Compound, Symmetry, Case, Theory, Distance from In to N (the 3 nearest N) [Å], Stretching force constant between In and N (the 3 nearest N) [eV/Å²], Distance from In to N (the 4th nearest N) [Å], Stretching force constant between In and N (the 4th nearest N) [eV/Å²]
wurtzite aluminum nitride, P6_3mc, "In_{Al}, neutral", PBEsol, 2.08, 10.6, 2.11, 8.8